ordered PbS0.75Se0.25(001) surface (P21/m, No. 11), 11.9 Å film
functional: N12-SX
calculated band-gap energy: 1.94 eV

Te1 Ti3 (Pm-3m, No. 221)
functional: DFT (r2SCAN)
calculated band-gap energy: 0.00 eV